Q: What does PBEsol give for Ru (Fm-3m, cubic) (stretched along [210], otherwise unconstrained) (remark: past the first instability in r2SCAN)?
A: The σ_true (tension, ε = 7.5%) is 28.1 GPa, the σ_true (tension, ε = 10%) is 34.6 GPa, the σ_true (tension, ε = 12.5%) is 39.4 GPa, the σ_true (tension, ε = 15%) is 42.4 GPa, the σ_true (tension, ε = 16%) is 42.6 GPa and the σ_true (tension, ε = 17.5%) is 42.1 GPa.

Task: estimate the RPBE on r2SCAN geometries result for Nb migration by the vacancy mechanism in ScAl (Pm-3m) (on Al's site, paired with a vacancy of Al) (remark: the same calculation in r2SCAN missed its lab check; the whole cell distorts, so it may depend on the cell's size; an upper bound).
Answer: diffusion activation energy at constant vacancy concentration 2.71 eV

Task: estimate the TASK on r2SCAN+rVV10 geometries result for a shorted capacitor of polar (Pca21) Hf0.5Zr0.5O2 (001) between Mo(110) electrodes (8 cation planes thick, ordered alloy, bcc Mo strained to fit the film, abrupt single-domain model, polarization counted from cubic fluorite, with Sc in place of all the outermost cations and 1/2 O removed for each outermost cation at its top interface, polarized toward the top interface) (remark: not checked against measurements; the film became distorted at an interface).
Answer: top-contact Schottky barrier for electrons minus that of the stoichiometric contact -0.79 eV

Q: What does LAK on r2SCAN geometries give for an O atom (bonded to 3 In; 3.47 Å from the defect) at an O vacancy with one H 2.5 Å away (charge -1; as H on metal; the missing O was bonded to 2 In and 1 Ga; the metals nearest to the vacant site are In at 1.4 Å, Ga at 1.6 Å, In at 2.2 Å, In at 3.2 Å and In at 3.5 Å) in non-crystalline In–Ga–Zn oxide with [In]:[Ga]:[Zn] = 10:1:1 (remark: such values missed their lab check; a learned potential made the glass; metals trap two of the electrons, and in HSE06 such forms are almost never as stable as charge +1)?
A: The ¹⁷O quadrupole coupling C_Q (eQV_zz/h) is 4.26 MHz.

Task: estimate the LAK with a full core hole on r2SCAN geometries result for an O atom (neighbours Ga at 1.90 Å (which has 4 O), Zn at 2.03 Å (4 O), In at 2.08 Å (4 O), In at 2.41 Å (5 O); 2.58 Å from the defect) at an O vacancy (charge +2; the missing O was bonded to 4 In; nearest metals In at 2.0 Å, In at 2.3 Å, In at 2.3 Å, In at 2.4 Å and Ga at 3.8 Å) in non-crystalline In–Ga–Zn oxide with [In]:[Ga]:[Zn] = 2:3:1 (remark: such values missed their lab check; a learned potential made the glass; includes a lasting rearrangement of the glass).
Answer: O K-edge XAS onset shift vs. the same atom in the defect-free structure 0.11 eV and shift in the center of gravity of the O K-edge absorption relative to the same atom without the defect -0.23 eV

Task: estimate the DD-r2SCAN result for the Si–C complex (Si_B–C_B) in zinc-blende BN (charge-state-specific ground-state geometry) (remark: the pair may not be bound; not checked against measurements).
Answer: charge-state transition level (+2/0) referenced to the VBM 4.24 eV, pressure coefficient of the energy separation from the VBM up to the (+2/0) level 7 meV/GPa and pressure coefficient of the (+2/0) transition level relative to the conduction band, as depth below the CBM -3 meV/GPa

Q: What does r2SCAN give for Zn on Al's site next to a vacancy of Al in wurtzite AlN (P63mc) (net spin 2 μB at charge 0 and 3 μB at charge -1) (remark: the spin is unsure; may be a broken-symmetry spin state; such values missed their lab check)?
A: The emission FWHM at 0 K for electron capture in charge state 0 is 0.43 eV.

Q: What does r2SCAN on r2SCAN+rVV10 geometries give for a C atom (in C2H6In; bonded to 3 H and In; C-In 2.23 Å) of reacted InMe3 (split into C2H6In (on In and P) and CH3 (on P)) on clean (110)-oriented InP surface (surface coverage 0.68 nm⁻²) (remark: other products may be lower)?
A: The Bader charge on C in the ground state is -0.34 e, the Bader charge on C in the core-hole state, including the charge of the hole is -1.22 e and the Bader electrons gained by the adsorbate upon core-hole creation (overestimates the charge transfer) is 0.33.

Q: What does r2SCAN give for Pd on Ti's site in tetragonal SrTiO3 (I4/mcm) (charge 0) (remark: such values missed their lab check)?
A: The initial-state EB(defective) − EB(pristine) for O 1s, averaged over 6 atoms 2.0 Å from the defect center is 0.46 eV and the initial-state O 1s BE shift vs. pristine bulk (one atom, 4.5 Å from defect center) is 0.05 eV.

Q: What does rev-vdW-DF2 give for CCCH2O* → CCCHO* + H* on Ir(100)?
A: The C-H separation at the saddle point for the dissociating bond is 1.20 Å, the magnitude of the imaginary frequency at the transition state in the rigid-slab approximation is 317 cm^-1, the transition-state net Bader charge of the adsorbate is -0.85 e and the ZPE correction to the forward barrier is -0.09 eV.

Q: What does r2SCAN+rVV10//rev-vdW-DF2 give for the reaction Ru(dmbd)(CO)3* → Ru(dmbd)(CO)2* + CO* on Al-terminated RuAl(100) precovered with 1.2 dmbd per nm² (1.61 nm² cell, dmbd: 2,3-dimethylbutadiene) (remark: the same calculation in rev-vdW-DF2 missed its lab check on clean surfaces' barriers; the barrier may be far too high, as the path may not begin at the reactant's lowest pose; the saddle has no imaginary mode on a rigid slab; it binds differently on the clean surface)?
A: The ETS(covered) − ETS(clean), both relative to the gas phase is 0.14 eV.

Task: estimate the r2SCAN molecular dynamics result for the recoil ejection of SiHBr2 from the surface of clean Si(100)-p(2×2) buckled-dimer surface after addition of 6.8 HBr per nm² (SiHBr2 group with 1 Si–Si back-bond and its Si at 1.29 Å below the outermost atom, launched as a whole with 3.642 eV along the outward normal, 1.18 nm² surface cell, T = 0 K, single trajectory).
Answer: instantaneous restoring force experienced by the SiHBr2 moiety at time 27.19 fs 1.59 eV/Å, instantaneous restoring force experienced by the SiHBr2 moiety at time 57.99 fs 1.74 eV/Å, instantaneous restoring force experienced by the SiHBr2 moiety at time 95.39 fs 1.96 eV/Å, instantaneous restoring force experienced by the SiHBr2 moiety at time 148.19 fs 1.72 eV/Å and instantaneous restoring force experienced by the SiHBr2 moiety at time 297.79 fs 0.04 eV/Å

Q: What does r2SCAN give for the Zn–Si complex (Zn_In–Si_In) in bixbyite In2O3 (Ia-3, cubic) (charge 0, C1 symmetry, atom: the defect's Si, with 4 O as neighbours) (remark: the structure may be metastable in r2SCAN)?
A: The highest single-atom vibrational wavenumber with all other atoms frozen is 615 cm^-1, the ν̃_E (intermediate-stiffness axis, all other atoms fixed) is 547 cm^-1 and the ν̃_E (softest axis, all other atoms fixed) is 524 cm^-1.

Task: estimate the r2SCAN result for the Zr–Mg complex (Zr_Al–Mg_Al) in α-Al2O3 (R-3c, rhombohedral) (charge-state-specific ground-state geometry) (remark: not checked against measurements).
Answer: defect relaxation volume for q = 0 14.4 Å3, rate of change of formation energy with (001) in-plane biaxial tensile strain at charge 0 -397 meV/%, dE_f/dε for uniaxial stress ∥ [100] (ε > 0 in tension, q = 0, min. over orientations) -150 meV/% and dE_f/dε for uniaxial stress ∥ [100] (ε > 0 in tension, q = 0, max. over orientations) -129 meV/%

Q: What does PBEsol on r2SCAN geometries give for interstitial O (1.2 Å outside the electrode's outer plane; nearest its centre are O at 0.0 Å, Al at 1.8 Å and Hf at 2.0 Å) in a stack of amorphous HfO2 between Ti3AlC(001) electrodes (remark: atoms' shifts narrowly missed their lab check; one small model of the interface; includes a wider rearrangement of the stack; the stack's own moments are left out)?
A: The initial-state ΔBE(O 1s) due to the defect (single atom, lower ΔBE of 2 site types 2.9 Å from defect center) is -0.49 eV, the change in O 1s binding energy on introducing the defect (initial-state model, single atom, higher in value of 2 kinds of site 2.9 Å from the defect centre) is -0.11 eV, the initial-state Al 2p binding energy shift due to the defect, for a single atom 3.4 Å from the defect centre is -0.12 eV, the initial-state Hf 4f binding energy shift due to the defect, for a single atom 3.5 Å from the defect centre is -0.09 eV, the initial-state Ti 2p binding energy shift due to the defect, for a single atom 3.6 Å from the defect centre is -0.04 eV and the initial-state O 1s binding energy shift due to the defect, for a single atom 3.6 Å from the defect centre is 0.14 eV.

Q: What does HSE06 ΔSCF give for a Zn atom (bonded to 3 O at 1.90 to 2.04 Å and 1 N at 2.01 Å; bonded to the added N; 1.3 Å into the amorphous In3GaZn2O8 from the interface) at an O vacancy with added NH (charge +2; 0.4 Å into the amorphous In3GaZn2O8 from the interface) in a stack of amorphous HfO2/amorphous In3GaZn2O8 heterostructure (remark: atoms' shifts narrowly missed their lab check; one small model of the interface; includes a wider rearrangement of the stack; the passivant doesn't stay bonded at the defect; a lower structure may be missing)?
A: The ΔBE(Zn 2p) vs. the interior mean of defect-free amorphous In3GaZn2O8 is 0.02 eV.